DFT-r2SCAN run on half-Heusler ZrCoBi, -1.5% axial strain in the [001] direction finished: elastic strain energy = 3.434 meV/atom, uniaxial stress (+ tensile, − compressive) = -3.700 GPa
bond-order (force field) run on Cd1 Te2 Zn1 [Pmm2], (001) in-plane biaxial strain of +1% finished: elastic strain energy = 1.052 meV/atom, avg. in-plane stress (+ = tension) = 0.549 GPa
PET-OMat-S (machine-learned potential) run on Hf1 O4 Sn1 [Cmmm], sheared by +3% between the [010] and [001] axes finished: elastic strain energy = 3.165 meV/atom, shearing stress = 2.652 GPa
PW91 run on Ba2 La1 O6 Ta1 [C2/m], (001) in-plane biaxial strain of +2% finished: elastic strain energy = 6.621 meV/atom, avg. in-plane stress (+ = tension) = 3.286 GPa
PBEsol+D3(BJ) run on Cu2 S1 Se3 Sn1 Zn1 [Cm], (001) in-plane biaxial strain of +3% finished: elastic strain energy = 8.093 meV/atom, avg. in-plane stress (+ = tension) = 2.017 GPa
optB88-vdW run on Cd4 S1 Se1 Te2 [P3m1], +1% axial strain in the [0001] direction finished: elastic strain energy = 0.472 meV/atom, uniaxial stress (+ tensile, − compressive) = 0.470 GPa
MACE-MPA-0 (machine-learned potential) run on Li1 Pr1 Tl2 [R-3m], (10-10) in-plane biaxial strain of -1.2% finished: elastic strain energy = 1.239 meV/atom, avg. in-plane stress (+ = tension) = -0.609 GPa
PBE+D3(BJ) run on cubic SrF2 [Fm-3m], (110) in-plane biaxial strain of +1.2% finished: elastic strain energy = 1.752 meV/atom, avg. in-plane stress (+ = tension) = 1.369 GPa
DFT (LDA) run on As1 Mg3 P1 [Pmm2], (010) in-plane biaxial strain of +1.5% finished: elastic strain energy = 3.367 meV/atom, avg. in-plane stress (+ = tension) = 1.557 GPa
MACE-MPA-0 (machine-learned potential) run on La2 Lu1 O6 Y1 [P3m1], -0.5% axial strain in the [0001] direction finished: elastic strain energy = 0.122 meV/atom, uniaxial stress (+ tensile, − compressive) = -0.520 GPa
EAM (force field) run on Mo2 W5 [Fmmm], uniaxial [010] strain of +3.6%, laterally clamped finished: elastic strain energy = 29.71 meV/atom, uniaxial stress (+ tensile, − compressive) = 16.16 GPa
DFT-PBE run on Mg1 O4 Zn3 [Pmm2], -0.8% axial strain in the [100] direction finished: elastic strain energy = 0.311 meV/atom, uniaxial stress (+ tensile, − compressive) = -0.951 GPa
PET-OMAD-S (machine-learned potential) run on CuAlTe2 [P3m1], -1% biaxial strain in the (0001) plane finished: elastic strain energy = 2.002 meV/atom, avg. in-plane stress (+ = tension) = -1.197 GPa
PET-OMAD-S (machine-learned potential) run on Ge3 Si5 Ta2 W2 [Pm], +3.6% axial strain in the [001] direction finished: elastic strain energy = 19.04 meV/atom, uniaxial stress (+ tensile, − compressive) = 11.15 GPa
MACE-MPA-0 (machine-learned potential) run on Mo1 O6 W1 [P4mm], +0.8% axial strain in the [100] direction finished: elastic strain energy = 0.535 meV/atom, uniaxial stress (+ tensile, − compressive) = 1.480 GPa
PET-OMat-S (machine-learned potential) run on CrB-type CuZr, +3% biaxial strain parallel to (100), zero out-of-plane strain finished: elastic strain energy = 24.84 meV/atom, avg. in-plane stress (+ = tension) = 7.238 GPa